First-principles data

NiSn₂Te₃ (space group P6₃/mmc)
functional: r2SCAN+rVV10
crystallographic density D_x: 6.32 g cm⁻³
formation energy with respect to competing phases: 50 meV/atom
cohesion energy: 3.45 eV per atom
DOS at the Fermi level: 0.44 per eV per atom

ReRu₂Ir₅ (space group P4/mmm)
functional: r²SCAN
crystallographic density D_x: 19.92 g cm⁻³
formation energy with respect to competing phases: 59 meV/atom
cohesion energy: 7.04 eV per atom
DOS at the Fermi level: 1.00 per eV per atom